Relaxed structures from a DFT study of interstitial H at the Al core of the 90° Shockley partial in AlAs (F-43m)

They can include metastable forms and reference structures, such as a clean host or a free molecule. Learned potentials proposed many of the starting structures, and made any amorphous part.

The defect in the dipole's cell (Al288As288H, charge -1), relaxed in r2SCAN:
577
Lattice="19.6482 -19.728 0.0167 22.0094 19.728 -0.0284 0 0 16.0645" pbc="T T T"
As 20.429 -16.858 0.023
Al 22.721 -16.025 0.017
As 15.678 -13.563 0.024
As 22.626 -13.568 0.013
Al 17.999 -12.738 0.021
As 10.992 -10.273 0.029
As 17.976 -10.272 0.014
Al 20.297 -9.451 0.01
Al 13.323 -9.432 0.009
As 20.337 -6.988 0.008
Al 29.489 -6.272 0.014
Al 15.717 -6.151 0.004
Al 22.658 -6.159 0.002
Al 8.609 -6.137 0.02
As 29.516 -3.853 0.004
As 8.518 -3.675 0.018
As 22.793 -3.698 -0.003
As 36.223 -3.727 0.05
Al 3.803 -2.877 0.013
Al 18.217 -2.868 0.001
As 38.18 -0.419 0.009
Al 1.086 0.413 0.019
Al 7.938 0.418 0.004
As 35.465 2.83 0.028
As 21.208 2.875 -0.007
Al 23.546 3.704 -0.01
Al 37.778 3.694 0.01
Al 16.701 3.765 -0.003
As 30.667 6.086 0.028
As 16.758 6.206 0.003
As 23.645 6.166 -0.004
Al 19.056 7.012 -0.002
Al 25.981 6.972 0.001
Al 32.997 6.956 0.016
As 26.005 9.441 0
As 19.064 9.463 0.004
Al 14.454 10.246 0.019
Al 21.367 10.285 -0.003
Al 28.333 10.264 0.012
As 21.317 12.743 -0.003
As 28.3 12.734 -0.002
Al 16.688 13.552 0.016
Al 23.624 13.561 -0.007
As 23.506 16.019 -0.013
Al 18.842 16.856 0.004
Al 31.768 -2.954 0.111
As 31.46 -0.586 0.1
As 3.421 -0.429 0.057
Al 35.801 0.351 0.11
Al 30.672 3.581 0.068
As 14.413 12.688 0.054
Al 13.992 0.617 0.254
Al 11.664 0.619 1.358
As 12.259 -3.573 1.864
Al 24.389 0.412 1.925
As 10.986 2.939 1.912
As 16.976 -16.849 2.035
Al 19.278 -16.02 2.032
As 19.173 -13.56 2.026
As 26.067 -13.527 1.995
Al 14.477 -12.766 2.033
Al 21.479 -12.738 2.02
As 14.477 -10.279 2.022
As 21.446 -10.28 2.016
As 28.341 -10.28 1.996
Al 23.751 -9.45 2.012
Al 30.658 -9.513 2.005
Al 9.83 -9.412 2.038
Al 16.811 -9.449 2.024
As 30.643 -7.088 2.005
As 16.855 -6.978 2.025
As 23.777 -6.997 2.01
As 9.842 -6.912 2.026
Al 19.194 -6.159 2.017
Al 26.087 -6.189 2.003
Al 12.191 -6.065 1.96
As 5.021 -3.685 2.033
As 19.331 -3.696 2.02
As 26.177 -3.735 1.999
Al 21.675 -2.859 2.001
Al 28.483 -2.928 1.999
Al 14.711 -2.823 1.987
As 28.828 -0.486 2.017
As 22.025 -0.41 1.989
Al 4.588 0.421 2.036
Al 17.56 0.414 2.03
Al 39.325 0.419 1.997
As 4.224 2.871 2.007
As 17.777 2.874 2.005
As 24.711 2.867 1.987
Al 27.092 3.648 1.985
Al 34.217 3.562 2.046
Al 20.084 3.709 2.004
Al 6.481 3.759 1.952
Al 13.255 3.807 1.967
As 27.154 6.129 2.001
As 34.158 6.075 2.018
As 13.303 6.237 2.002
As 20.183 6.169 2.005
Al 29.503 6.935 2.037
Al 8.718 7.014 1.956
Al 15.611 7.005 2.009
Al 22.497 6.997 2.003
As 15.61 9.446 2.02
As 29.52 9.432 2.019
As 22.523 9.46 2.006
Al 17.905 10.275 2.01
Al 24.841 10.28 2.006
As 17.856 12.725 2.012
As 24.806 12.746 2.004
Al 20.147 13.558 2.005
Al 27.125 13.576 2.007
As 20.029 16.011 1.997
Al 22.313 16.846 1.993
As 22.003 19.302 1.996
Al 32.912 -6.209 2.077
As 32.863 -3.768 2.141
Al 7.347 -2.833 2.058
Al 35.101 -2.809 2.059
As 6.97 -0.377 2.106
As 15.285 -0.428 2.058
As 34.576 -0.434 2.06
As 31.808 2.735 2.116
Al 31.246 0.3 2.295
As 11.826 -0.399 3.69
Al 11.205 -2.778 3.939
Al 27.679 0.395 3.922
Al 35.903 0.38 3.887
Al 9.895 3.792 3.925
As 20.441 -16.854 4.039
Al 22.734 -16.021 4.035
As 15.69 -13.558 4.036
As 22.629 -13.567 4.028
Al 18.008 -12.736 4.032
Al 24.923 -12.736 4.016
As 10.992 -10.281 4.041
As 17.982 -10.273 4.027
As 24.885 -10.289 4.016
Al 20.301 -9.452 4.024
Al 27.19 -9.491 4.005
Al 13.315 -9.409 4.021
As 27.185 -7.057 4.009
As 20.34 -6.993 4.021
As 13.337 -6.913 3.999
Al 29.502 -6.332 4.01
Al 22.656 -6.161 4.016
Al 15.698 -6.127 4.031
Al 8.682 -6.025 4.037
As 29.494 -3.923 3.986
As 15.803 -3.657 4.04
As 22.779 -3.704 4.012
As 36.269 -3.739 4.023
As 8.714 -3.497 4.04
Al 3.785 -2.883 4.032
Al 18.19 -2.851 4.024
Al 25.1 -2.882 4.002
As 3.448 -0.425 4.028
As 25.373 -0.428 3.992
As 38.257 -0.418 4.017
Al 1.119 0.419 4.018
Al 14.134 0.394 4.035
Al 20.922 0.424 4.023
As 28.222 2.823 4.027
As 35.492 2.844 4.037
As 14.336 2.867 3.963
As 21.218 2.878 4.009
As 7.576 3.051 4.01
Al 16.639 3.697 4.004
Al 23.554 3.705 3.994
Al 37.798 3.704 4.013
As 9.862 6.228 3.964
As 16.727 6.155 4.013
As 23.656 6.172 4.006
Al 32.995 6.947 4.022
Al 12.165 7.023 4.004
Al 19.033 6.983 4.011
Al 25.991 6.989 4.002
As 19.052 9.439 4.012
As 12.153 9.454 4.011
As 26.026 9.466 4.009
Al 14.46 10.247 4.025
Al 21.356 10.272 4.013
Al 28.358 10.306 4.016
As 14.431 12.684 4.041
As 21.311 12.731 4.012
As 28.359 12.799 4.01
Al 16.709 13.542 4.021
Al 23.616 13.553 4.01
As 23.494 16.012 4.004
Al 18.881 16.855 4.009
As 18.577 -0.409 4.081
Al 30.652 3.572 4.105
As 30.659 6.076 4.066
Al 31.716 -3.036 4.189
Al 7.714 0.653 4.187
H 9.293 0.462 4.634
As 31.25 -0.625 4.711
Al 10.703 0.614 5.572
As 28.933 -0.615 5.76
As 34.903 -0.457 5.944
As 10.986 2.987 5.949
As 19.173 -13.56 6.044
As 26.064 -13.512 6.041
Al 14.514 -12.726 6.04
Al 21.48 -12.739 6.039
As 14.492 -10.252 6.027
As 21.447 -10.28 6.034
As 28.343 -10.275 6.015
Al 23.753 -9.452 6.023
Al 30.654 -9.494 6.037
Al 9.83 -9.413 6.045
Al 16.825 -9.441 6.034
As 30.647 -7.062 6.039
As 16.866 -6.978 6.027
As 23.778 -7 6.024
As 9.84 -6.914 6.044
Al 19.201 -6.16 6.028
Al 26.091 -6.206 6.018
Al 12.19 -6.075 6.029
As 26.172 -3.756 6.013
As 5.006 -3.707 6.033
As 19.335 -3.702 6.023
As 12.255 -3.581 6.029
Al 28.49 -3.027 5.981
Al 21.674 -2.864 6.021
Al 35.145 -2.921 6.03
Al 7.322 -2.84 6.03
As 22.017 -0.416 6.03
Al 24.333 0.441 6.004
Al 39.37 0.43 6.008
As 4.218 2.878 6.034
As 17.753 2.872 6.019
As 24.685 2.889 6.014
Al 13.305 3.743 5.984
Al 20.073 3.7 6.013
Al 27.047 3.701 6
Al 34.303 3.683 6.047
As 13.298 6.187 6
As 20.177 6.163 6.019
As 27.138 6.167 6.022
As 34.202 6.156 6.033
Al 8.72 7.014 5.985
Al 15.603 6.99 6.02
Al 22.494 6.989 6.014
Al 29.487 6.967 6.044
As 15.606 9.436 6.03
As 22.519 9.452 6.02
As 29.513 9.454 6.031
Al 17.907 10.257 6.021
Al 24.839 10.27 6.018
As 17.867 12.705 6.017
As 24.799 12.735 6.017
Al 20.155 13.553 6.023
Al 27.119 13.561 6.014
As 20.044 16.01 6.017
Al 22.329 16.851 6.02
As 22.06 19.313 6.022
As 16.975 -16.846 6.055
Al 19.283 -16.02 6.052
Al 32.949 -6.279 6.081
As 32.921 -3.846 6.135
Al 14.673 -2.796 6.067
As 6.757 -0.42 6.128
Al 4.465 0.418 6.077
Al 17.391 0.425 6.076
As 31.969 2.814 6.14
Al 6.476 3.776 6.055
As 15 -0.348 6.192
Al 32.658 0.428 6.407
As 10.211 -0.426 7.733
Al 10.849 -2.824 7.947
As 25.547 -0.415 7.939
Al 27.939 0.414 7.86
Al 35.972 0.387 7.942
As 22.636 -13.558 8.047
Al 24.921 -12.692 8.04
As 17.979 -10.268 8.046
As 24.9 -10.247 8.034
Al 27.212 -9.451 8.023
Al 13.324 -9.433 8.04
Al 20.301 -9.447 8.042
As 13.366 -6.956 8.017
As 20.34 -6.985 8.04
As 27.232 -7.001 8.027
Al 15.717 -6.151 8.037
Al 22.661 -6.157 8.032
Al 29.546 -6.215 8.04
As 29.612 -3.755 8.028
As 36.279 -3.788 8.03
As 15.851 -3.692 8.033
As 22.793 -3.695 8.027
Al 18.213 -2.867 8.036
Al 25.12 -2.861 8.01
As 18.581 -0.424 8.032
As 38.287 -0.431 8.02
Al 20.9 0.429 8.02
As 7.631 2.9 8.024
As 21.202 2.882 8.027
As 28.252 2.857 7.984
As 14.415 3.017 8.023
Al 23.537 3.714 8.021
Al 37.804 3.706 8.04
Al 9.884 3.787 7.99
Al 16.702 3.769 8.031
As 9.861 6.221 7.988
As 16.758 6.21 8.032
As 23.641 6.174 8.029
Al 12.171 6.992 8.013
Al 19.058 7.013 8.03
Al 25.975 6.983 8.033
Al 32.994 6.964 8.038
As 12.16 9.425 8.015
As 19.065 9.464 8.035
As 26.002 9.45 8.034
Al 14.463 10.226 8.046
Al 21.369 10.283 8.031
Al 28.33 10.27 8.04
As 21.322 12.741 8.033
As 28.299 12.741 8.031
Al 16.72 13.496 8.028
Al 23.63 13.56 8.031
As 23.515 16.019 8.028
Al 18.886 16.832 8.028
As 20.443 -16.853 8.062
Al 22.733 -16.018 8.062
As 15.683 -13.555 8.055
Al 18.006 -12.733 8.053
As 10.99 -10.268 8.059
Al 8.609 -6.136 8.055
As 8.518 -3.673 8.057
Al 3.813 -2.875 8.06
As 3.466 -0.422 8.126
Al 1.131 0.42 8.082
Al 7.926 0.44 8.088
As 35.486 2.831 8.058
Al 30.654 3.624 8.087
As 30.657 6.113 8.053
As 14.432 12.665 8.078
Al 31.934 -3.022 8.203
Al 13.996 0.619 8.294
As 32.498 -0.617 8.696
Al 11.675 0.612 9.419
As 34.759 -0.61 9.83
As 12.263 -3.581 9.903
As 28.822 -0.474 9.913
As 26.068 -13.52 10.029
As 21.452 -10.275 10.047
As 28.338 -10.275 10.028
Al 30.655 -9.522 10.036
Al 23.758 -9.444 10.045
As 30.642 -7.095 10.036
As 23.788 -6.989 10.038
Al 19.193 -6.159 10.049
Al 26.1 -6.18 10.031
Al 12.192 -6.07 9.994
As 26.196 -3.721 10.018
Al 21.674 -2.858 10.032
Al 28.509 -2.933 10.025
Al 14.709 -2.817 10.024
As 22.026 -0.408 10.018
Al 24.385 0.425 9.964
Al 39.327 0.43 10.043
As 4.23 2.87 10.046
As 10.981 2.933 9.968
As 17.776 2.878 10.04
As 24.704 2.876 10.018
Al 20.082 3.713 10.042
Al 27.079 3.667 10.024
Al 6.484 3.765 10.017
Al 13.248 3.805 10.01
As 27.149 6.142 10.034
As 34.152 6.08 10.041
As 13.304 6.235 10.037
As 20.182 6.174 10.042
Al 8.716 7.018 9.997
Al 15.613 6.998 10.044
Al 22.496 6.999 10.042
As 29.517 9.446 10.049
As 22.523 9.462 10.044
Al 17.908 10.265 10.048
Al 24.843 10.283 10.045
As 24.809 12.749 10.044
Al 20.152 13.55 10.044
Al 27.13 13.583 10.045
As 20.033 16.007 10.042
Al 22.319 16.846 10.035
As 22.002 19.303 10.04
As 16.984 -16.843 10.069
Al 19.291 -16.015 10.069
As 19.176 -13.557 10.059
Al 14.477 -12.766 10.063
Al 21.483 -12.734 10.054
As 14.476 -10.279 10.055
Al 9.83 -9.407 10.07
Al 16.811 -9.45 10.056
As 16.855 -6.978 10.058
As 9.841 -6.909 10.061
Al 32.936 -6.314 10.128
As 5.033 -3.677 10.074
As 19.331 -3.695 10.052
Al 35.148 -3.04 10.054
Al 7.355 -2.8 10.103
As 15.279 -0.421 10.105
Al 4.651 0.426 10.11
Al 17.554 0.417 10.07
As 31.767 2.784 10.139
Al 34.199 3.576 10.056
Al 29.494 6.956 10.068
As 15.613 9.438 10.055
As 17.861 12.716 10.054
As 32.896 -3.889 10.237
As 7.036 -0.345 10.215
Al 31.07 0.401 10.38
As 11.804 -0.394 11.721
Al 27.731 0.387 11.915
As 24.883 -10.289 12.05
Al 27.187 -9.49 12.04
As 27.182 -7.054 12.04
As 13.338 -6.912 12.034
Al 29.499 -6.333 12.042
Al 22.657 -6.16 12.044
As 29.494 -3.92 12.016
As 22.785 -3.703 12.037
Al 25.107 -2.877 12.026
Al 11.199 -2.766 11.969
As 25.41 -0.424 12.004
As 38.117 -0.423 11.985
Al 35.731 0.405 11.997
As 28.227 2.824 12.047
As 14.335 2.867 12
As 21.221 2.877 12.043
As 7.573 3.011 12.038
Al 16.634 3.696 12.04
Al 23.558 3.702 12.037
Al 37.789 3.692 12.039
Al 9.871 3.79 11.994
As 9.864 6.23 11.994
As 23.658 6.169 12.042
Al 12.162 7.02 12.04
Al 25.994 6.985 12.047
As 12.152 9.449 12.042
As 26.028 9.462 12.047
As 28.362 12.798 12.046
Al 23.614 13.555 12.049
As 23.492 16.014 12.046
Al 18.861 16.851 12.041
As 20.443 -16.854 12.076
Al 22.738 -16.023 12.073
As 15.677 -13.568 12.067
As 22.629 -13.568 12.061
Al 18 -12.743 12.064
Al 24.925 -12.738 12.053
As 10.993 -10.277 12.071
As 17.978 -10.279 12.059
Al 20.299 -9.455 12.055
Al 13.316 -9.406 12.055
As 20.34 -6.994 12.05
Al 15.698 -6.124 12.064
Al 8.683 -6.018 12.073
As 36.259 -3.758 12.103
As 15.804 -3.655 12.073
As 8.715 -3.497 12.078
Al 3.784 -2.878 12.071
Al 18.19 -2.85 12.057
As 3.438 -0.425 12.061
As 18.585 -0.408 12.114
Al 1.108 0.418 12.063
Al 14.101 0.395 12.078
Al 20.932 0.423 12.061
As 35.453 2.855 12.051
Al 30.637 3.624 12.146
As 30.651 6.111 12.094
As 16.727 6.154 12.051
Al 19.03 6.986 12.05
Al 32.995 6.954 12.056
As 19.049 9.444 12.057
Al 14.465 10.217 12.071
Al 21.354 10.273 12.052
Al 28.358 10.306 12.055
As 14.439 12.646 12.108
As 21.308 12.733 12.055
Al 16.708 13.518 12.07
Al 31.715 -3.033 12.223
Al 8.056 0.613 12.31
As 31.217 -0.619 12.618
Al 10.376 0.606 13.423
As 28.906 -0.633 13.787
As 28.336 -10.282 14.047
Al 26.077 -6.211 14.05
As 26.15 -3.762 14.04
Al 28.47 -3.048 14.026
Al 39.244 0.411 14.036
As 10.992 2.937 13.974
As 24.698 2.876 14.049
Al 13.279 3.734 14.015
Al 20.074 3.697 14.047
As 13.298 6.183 14.034
Al 8.717 7.009 14.011
Al 22.495 6.986 14.05
Al 27.118 13.56 14.047
As 21.97 19.314 14.031
As 16.951 -16.854 14.082
Al 19.265 -16.031 14.079
As 19.161 -13.568 14.075
As 26.064 -13.526 14.073
Al 14.513 -12.726 14.077
Al 21.471 -12.746 14.069
As 14.492 -10.251 14.06
As 21.439 -10.287 14.065
Al 23.745 -9.459 14.055
Al 30.647 -9.502 14.066
Al 9.831 -9.415 14.081
Al 16.825 -9.441 14.066
As 30.627 -7.074 14.073
As 16.868 -6.978 14.058
As 23.766 -7.007 14.054
As 9.842 -6.916 14.076
Al 32.924 -6.276 14.119
Al 19.203 -6.16 14.059
Al 12.188 -6.066 14.061
As 5.007 -3.71 14.064
As 19.341 -3.702 14.052
As 12.249 -3.574 14.062
Al 21.683 -2.864 14.051
Al 35.084 -2.915 14.099
Al 7.316 -2.817 14.065
Al 14.666 -2.795 14.099
As 34.82 -0.457 14.053
As 6.747 -0.416 14.125
As 22.049 -0.419 14.058
Al 4.475 0.414 14.097
Al 17.388 0.423 14.106
Al 24.382 0.422 14.05
As 31.955 2.842 14.134
As 4.22 2.874 14.068
As 17.754 2.87 14.051
Al 27.066 3.67 14.053
Al 34.277 3.69 14.093
Al 6.487 3.758 14.064
As 27.147 6.145 14.059
As 20.178 6.161 14.053
As 34.202 6.162 14.065
Al 15.6 6.986 14.06
Al 29.49 6.963 14.095
As 15.607 9.43 14.08
As 22.52 9.449 14.054
As 29.515 9.45 14.068
Al 17.901 10.267 14.066
Al 24.84 10.267 14.053
As 17.853 12.719 14.08
As 24.8 12.731 14.05
Al 20.141 13.564 14.059
As 20.017 16.025 14.058
Al 22.305 16.857 14.05
As 32.869 -3.851 14.182
As 14.998 -0.349 14.223
Al 32.549 0.432 14.348
As 10.227 -0.404 15.728
Al 28.054 0.344 15.948
As 13.366 -6.953 16.048
Al 10.837 -2.79 15.974
As 25.589 -0.423 15.994
Al 20.914 0.422 16.045
As 28.278 2.814 16.029
As 7.637 2.885 16.044
As 14.415 3.015 16.048
Al 9.89 3.779 15.978
As 9.86 6.216 16.015
Al 12.168 6.994 16.04
As 12.156 9.428 16.047
Al 24.912 -12.711 16.066
As 24.881 -10.27 16.066
Al 27.19 -9.482 16.056
As 27.185 -7.045 16.061
As 15.854 -3.693 16.061
Al 25.119 -2.855 16.05
As 18.589 -0.426 16.058
